## ZnBe3Te2S2 (space group Cmm2)
optPBE-vdW results
E_f: -0.68 eV atom⁻¹

## CuMo (space group P4/mmm)
PET-OMAD-S (machine-learned potential) results
E_f: 0.22 eV atom⁻¹

## InPd6Y2 (space group P-3m1)
DFT-PBEsol results
E_f: -0.71 eV atom⁻¹

## Cd3MgBa4 (space group Im-3m)
PET-OMat-S (machine-learned potential) results
E_f: -0.26 eV atom⁻¹

## Mg4Pd6BiSb (space group C2/m)
MACE-MPA-0 (machine-learned potential) results
E_f: -0.61 eV atom⁻¹

## TaTi (space group P4/nmm)
DFT (LDA) results
remark: doubtful: it includes the strain energy of another functional's geometry
E_f: 0.08 eV atom⁻¹

## ZnCdSiO4 (space group P2/m)
WC results
remark: doubtful: it includes the strain energy of another functional's geometry
E_f: -1.81 eV atom⁻¹

## Zr3Sn (space group Pm-3m)
PET-OMAD-S (machine-learned potential) results
E_f: -0.46 eV atom⁻¹

## InAl7P8 (space group P-3m1)
DFT-PBEsol results
E_f: -0.32 eV atom⁻¹

## Bi2SSe2 (space group Pnma)
DFT-HSE06 results
E_f: -0.37 eV atom⁻¹

## monoclinic Cu2SiS3 (space group Cc)
DFT-r2SCAN results
remark: doubtful: it includes the strain energy of another functional's geometry
E_f: -0.56 eV atom⁻¹

## Ti2CSb (space group P63/mmc)
TM results
remark: doubtful: it includes the strain energy of another functional's geometry
E_f: -0.82 eV atom⁻¹

## W13Ta3 (space group Amm2)
SG4 results
remark: doubtful: it includes the strain energy of another functional's geometry
E_f: -0.06 eV atom⁻¹

## Ba2LaRuS3O3 (space group Fmm2)
SOGGA results
remark: doubtful: it includes the strain energy of another functional's geometry
E_f: -1.80 eV atom⁻¹

## Y5TaNbO12 (space group C2)
SOGGA results
remark: doubtful: it includes the strain energy of another functional's geometry
E_f: -3.37 eV atom⁻¹

## Bi2MnZr3Sc3 (space group P-62m)
MACE-MPA-0 (machine-learned potential) results
E_f: -0.41 eV atom⁻¹

## tristrontium silicate (Sr3SiO5) (space group P4/ncc)
r2SCAN+D4 results
E_f: -3.26 eV atom⁻¹

## monoclinic barium iridate (space group C2/m)
DFT-r2SCAN results
remark: doubtful: it includes the strain energy of another functional's geometry
E_f: -1.82 eV atom⁻¹

## Nb4WC2N3 (space group P3m1)
DFT-r2SCAN results
E_f: -0.75 eV atom⁻¹

## InCoIrSc (space group F-43m)
PET-OMat-S (machine-learned potential) results
E_f: -0.44 eV atom⁻¹

## Ga4Al2PBi5 (space group R3)
PET-OMat-S (machine-learned potential) results
E_f: 0.03 eV atom⁻¹

## Ag3Rh2Mg4 (space group P-3m1)
DFT-PBEsol results
E_f: -0.28 eV atom⁻¹

## AlIn7P8 (space group Fmm2)
DFT-r2SCAN results
E_f: -0.42 eV atom⁻¹

## Ni2Co (space group Immm)
MS-B86bl results
remark: doubtful: it includes the strain energy of another functional's geometry
E_f: -0.02 eV atom⁻¹

## InGa3Sb2Bi2 (space group C2)
DFT-r2SCAN results
E_f: -0.13 eV atom⁻¹

## GaKSe2 (space group C2/c)
DFT (LDA) results
remark: doubtful: it includes the strain energy of another functional's geometry
E_f: -0.89 eV atom⁻¹

## Mo2Al (space group P-3m1)
DFT-r2SCAN results
E_f: -0.19 eV atom⁻¹

## VMg4O5 (space group I4/m)
DFT-PBEsol results
remark: not the ground state
E_f: -2.51 eV atom⁻¹

## SnCuBa (space group P4/nmm)
DFT (LDA) results
remark: doubtful: it includes the strain energy of another functional's geometry
E_f: -0.39 eV atom⁻¹

## Pt2AgAuGa4 (space group Pm)
optB86b-vdW results
remark: doubtful: it includes the strain energy of another functional's geometry
E_f: -0.39 eV atom⁻¹

## Cu6Co3TiZr2 (space group Fmmm)
DFT-HSE06 results
E_f: 0.03 eV atom⁻¹

## Zr5NiZn4 (space group P4/mmm)
DFT-r2SCAN results
E_f: -0.30 eV atom⁻¹